Computed values

Zr2Ti2PbAs [I4mm, No. 107]; vdW-DF-C09; density of electronic states g(E) within roughly 0.2 eV on either side of the Fermi level: 0.841 states/eV per atom
Fe3PbGe2 [P-6m2]; BEEF-vdW; density of electronic states g(E) within roughly 0.2 eV on either side of the Fermi level: 0.712 states/eV per atom; spin polarisation near the Fermi level: -10.77 %; maximum site-projected spin moment: 2.277 Bohr magnetons
BaAg2PtAu [I4mm, No. 107]; r²SCAN+SOC; density of electronic states g(E) within roughly 0.2 eV on either side of the Fermi level: 0.338 states/eV per atom
CaGeN [P4/nmm, No. 129]; WC; density of electronic states g(E) within roughly 0.2 eV on either side of the Fermi level: 0.172 states/eV per atom
Ti4Zn [I4/mmm, No. 139]; AM05; density of electronic states g(E) within roughly 0.2 eV on either side of the Fermi level: 1.173 states/eV per atom
CoNiSn4 [P4/mmm, No. 123]; AM05; density of electronic states g(E) within roughly 0.2 eV on either side of the Fermi level: 0.392 states/eV per atom
molybdenum triselenide [Imma, No. 74]; PBEsol+U; density of electronic states g(E) within roughly 0.2 eV on either side of the Fermi level: 0.582 states/eV per atom
Mg2LuAg [F-43m, No. 216], on the lattice of Mg2LaAg; HSE06; density of electronic states g(E) within roughly 0.2 eV on either side of the Fermi level: 0.539 states/eV per atom; avg. Fermi velocity v_F: 6.820 10⁵ m/s
IrNiCu [I4mm, No. 107]; PBEsol+SOC; density of electronic states g(E) within roughly 0.2 eV on either side of the Fermi level: 1.335 states/eV per atom
TiNbWAl [P4mm, No. 99]; PBEsol; density of electronic states g(E) within roughly 0.2 eV on either side of the Fermi level: 0.562 states/eV per atom; avg. Fermi velocity v_F: 2.760 10⁵ m/s; Voigt–Reuss–Hill shear modulus: 76.00 GPa; VRH-averaged elastic modulus E: 198.5 GPa; C11: 273.6 GPa; C12: 136.2 GPa
V2Mn3 [I4/mmm, No. 139]; HSE06 (remark: doubtful: a missing or small moment may come from starting with too little spin, or none); density of electronic states g(E) within roughly 0.2 eV on either side of the Fermi level: 0.478 states/eV per atom
CaAuAlSi2 [I-4m2]; r2SCAN; density of electronic states g(E) within roughly 0.2 eV on either side of the Fermi level: 0.199 states/eV per atom
TiIr4Pt [F-43m, No. 216]; SCAN+rVV10; density of electronic states g(E) within roughly 0.2 eV on either side of the Fermi level: 1.119 states/eV per atom
TiHf4AlC2 [P-6m2, No. 187]; WC; density of electronic states g(E) within roughly 0.2 eV on either side of the Fermi level: 0.411 states/eV per atom
Sc2Co [I4/mcm, No. 140]; PBEsol; density of electronic states g(E) within roughly 0.2 eV on either side of the Fermi level: 1.240 states/eV per atom
Rh7Ga [Fm-3m], +2.4% uniaxial strain along [001]; LDA; density of electronic states g(E) within roughly 0.2 eV on either side of the Fermi level: 1.100 states/eV per atom
HfV3N2 [Amm2, No. 38], on the lattice of HfZr3N2; LDA; density of electronic states g(E) within roughly 0.2 eV on either side of the Fermi level: 1.158 states/eV per atom; spin polarisation near the Fermi level: 4.65 %; maximum site-projected spin moment: 0.825 Bohr magnetons
RhTeS2 [C2/m], +2.4% biaxial strain in the (001) plane, other dimensions held; r²SCAN+SOC; density of electronic states g(E) within roughly 0.2 eV on either side of the Fermi level: 0.316 states/eV per atom; avg. Fermi velocity v_F: 5.628 10⁵ m/s; strain energy per atom: 14.94 meV per atom; average of the two in-plane principal stresses (tension taken as positive): 4.427 GPa
Heusler TaRu2Al; WC; density of electronic states g(E) within roughly 0.2 eV on either side of the Fermi level: 0.035 states/eV per atom
MnRhPtSn [F-43m, No. 216]; WC; density of electronic states g(E) within roughly 0.2 eV on either side of the Fermi level: 0.753 states/eV per atom; avg. Fermi velocity v_F: 4.280 10⁵ m/s; spin polarisation near the Fermi level: -28.86 %; maximum site-projected spin moment: 3.810 Bohr magnetons
MgLu3O [Pm-3m, No. 221], +3% biaxial strain in the (111) plane, other dimensions held; LDA; density of electronic states g(E) within roughly 0.2 eV on either side of the Fermi level: 0.614 states/eV per atom
Nb3W2 [I4/mmm]; HSE06; density of electronic states g(E) within roughly 0.2 eV on either side of the Fermi level: 0.739 states/eV per atom
Hf2GaSb3 [P-4m2], at 3 GPa; WC; density of electronic states g(E) within roughly 0.2 eV on either side of the Fermi level: 0.357 states/eV per atom
Ba2MgIn3 [Cm, No. 8]; PBEsol+D3(BJ); density of electronic states g(E) within roughly 0.2 eV on either side of the Fermi level: 0.560 states/eV per atom